compound; space group; case; method; remark; result
monoclinic hafnium dioxide; -; (Y_Hf–V_O) defect complex, O site with Hf coordination number 3 and average bond distance 2.08 Å, supercell moment 1 μB for charge 0, 0 μB for charge -1; HSE06 + one-dimensional multiphonon theory; "other routes probably dominate; depends on where the coupling is taken; such values missed their lab check badly, and real capture can be far faster"; "direct multiphonon capture cross-section at 300 K (electron capture at charge 0) 1.8e-16 cm²; direct multiphonon capture cross-section at 150 K (electron capture at charge 0) 2.2e-16 cm²; direct multiphonon capture cross-section at 450 K (electron capture at charge 0) 1.6e-16 cm²; direct multiphonon capture coefficient at 300 K (electron capture at charge 0) 1.7e-09 cm³/s; activation energy of the capture cross-section near 300 K (electron capture at charge 0) -0.01 eV"
4H-carborundum; -; (Si_C–H_i) defect complex, quasi-cubic (k) C site, total magnetic moment 1 μB for q = 0 and 0 μB for q = -1, metastable configuration for q = 0; DD-r2SCAN + one-dimensional multiphonon theory with HSE06 coupling; "one charge is never the lowest (negative U); other routes probably dominate; such values missed their lab check badly, and real capture can be far faster"; "direct multiphonon capture cross-section at 300 K (electron capture at charge 0) 2.7e-24 cm²; direct multiphonon capture cross-section at 300 K (hole capture at charge -1) 1.1e-21 cm²"
ordered Hf0.5Zr0.5O2; Pc; (W_Hf–H_i) defect complex, spin-polarized, total moment 2 μB at charge state +1 and 1 μB at charge state 0, not the lowest-energy structure but a metastable one at charge state +1; HISS + one-dimensional multiphonon theory with HSE06 coupling; "a lower electronic state was found; one vibration describes it poorly; the host also self-traps holes; such values missed their lab check badly, and real capture can be far faster"; direct multiphonon capture cross-section at 300 K (hole capture at charge 0) 9.6e-18 cm²
diamond-cubic germanium; -; (As_Ge–Bi_Ge) defect complex, spin state with total moment 0 μB for defect charge +2 and 1 μB for defect charge +1; HISS + one-dimensional multiphonon theory with HSE06 coupling; "one charge is never the lowest (negative U); the pair isn't bound at some charges; other routes probably dominate; such values missed their lab check badly, and real capture can be far faster"; direct multiphonon capture cross-section at 300 K (hole capture at charge +1) 4.5e-19 cm²
indium gallium zinc oxide; P2/m; (Si_Ga–F_i) defect complex, ordered cations, spin moment of 2 μB in the +2 charge state and 1 μB in the +1 charge state; HSE06 + one-dimensional multiphonon theory; "the same atoms are lower as another defect; the pair isn't bound at some charges; other routes probably dominate; such values missed their lab check badly, and real capture can be far faster"; "direct multiphonon capture cross-section at 300 K (hole capture at charge +1) 2.3e-23 cm²; direct multiphonon capture cross-section at 450 K (hole capture at charge +1) 6e-22 cm²; direct multiphonon capture coefficient at 300 K (hole capture at charge +1) 1.9e-16 cm³/s; activation energy of the capture cross-section near 300 K (hole capture at charge +1) 0.24 eV"
diamond cubic Si; Fd-3m; interstitial F next to interstitial O, net spin 0 μB at charge +1 and 1 μB at charge 0; HSE06 + one-dimensional multiphonon theory; "one charge is never the lowest (negative U); from an extrapolated curve; near or past the s-wave limit, so it only shows fast capture; such values missed their lab check badly, and real capture can be far faster"; "direct multiphonon capture cross-section at 300 K (electron capture at charge +1) 6.9e-14 cm²; direct multiphonon capture cross-section at 450 K (electron capture at charge +1) 7.8e-14 cm²; direct multiphonon capture coefficient at 300 K (electron capture at charge +1) 1.4e-06 cm³/s; activation energy of the capture cross-section near 300 K (electron capture at charge +1) 0.02 eV"
wurtzite gallium mononitride; P6_3mc; (Al_Ga–Fe_Ga) defect complex, spin state with total moment 5 μB for defect charge 0 and 4 μB for defect charge -1; HSE06 + one-dimensional multiphonon theory; such values missed their lab check badly, and real capture can be far faster; "direct multiphonon capture cross-section at 300 K (electron capture at charge 0) 3.7e-17 cm²; direct multiphonon capture cross-section at 150 K (electron capture at charge 0) 5.5e-17 cm²; direct multiphonon capture cross-section at 450 K (electron capture at charge 0) 2.8e-17 cm²; direct multiphonon capture coefficient at 300 K (electron capture at charge 0) 9.6e-10 cm³/s; activation energy of the capture cross-section near 300 K (electron capture at charge 0) -0.02 eV"
hexagonal La2O3; P-3m1; vanadium (V, which isn't a vacancy) on La's site, net spin 1 μB at charge +3 and 0 μB at charge +2; HSE06 + one-dimensional multiphonon theory; "the host also self-traps holes; such values missed their lab check badly, and real capture can be far faster"; "direct multiphonon capture cross-section at 300 K (hole capture at charge +2) 1.2e-19 cm²; direct multiphonon capture cross-section at 150 K (hole capture at charge +2) 4.1e-21 cm²; direct multiphonon capture cross-section at 450 K (hole capture at charge +2) 5.8e-19 cm²; direct multiphonon capture coefficient at 300 K (hole capture at charge +2) 9.4e-13 cm³/s; activation energy of the capture cross-section near 300 K (hole capture at charge +2) 0.11 eV"
tetragonal rutile tin(IV) oxide; -; Ni_Sn, spin-polarized, total moment 0 μB at charge state 0 and 1 μB at charge state -1, not the lowest-energy structure but a metastable one at charge state -1; DD-r2SCAN + one-dimensional multiphonon theory with HSE06 coupling; "a lower electronic state was found; other routes probably dominate; depends on where the coupling is taken; such values missed their lab check badly, and real capture can be far faster"; direct multiphonon capture cross-section at 300 K (hole capture at charge -1) 5e-20 cm²